| formula | system | theory | shortest nonbonded distance from C of the adsorbed species to In of the substrate surface [Å] | largest-magnitude change in Pt-C bond length on adsorption (signed) [Å] |
|---|---|---|---|---|
| Pt(MeCp)Me3 adsorbed on bare bixbyite In2O3(111) | coverage 0.56 per nm², intact | r2SCAN+rVV10 | 2.91 | 0.055 |